Formula  System  Method  Remark  Hf–O distance for the scissile bond (attacked to departing atom) [Å]  Internuclear distance r between the attacked hafnium and the oxygen of the attacking molecule [Å]  Separation between the incoming molecule's O and the transferred H [Å]  Separation between the departing oxygen and the hydrogen being transferred [Å]
non-crystalline HfO₂  reaction Hf-O + CH3OH → Hf-OCH3 + H-O of one molecule with one Hf-O bond, in the product state for one representative 2.2 Å Hf–O bond, attacked Hf initially coordinated by 8 O, leaving O by 3 Hf at 103° and 144° to that bond  r²SCAN+rVV10  a learned potential made the glass; other bonds change too; the attacked bond doesn't fully break  2.37  2.18  3.35  0.98